DFT results

crystal, symmetry, method, site-resolved spin magnetic moment of Rh [μ_B], site-resolved spin magnetic moment of Fe [μ_B]
Rh2FeSn, I4/mmm, PBE0, 0.42, 3.62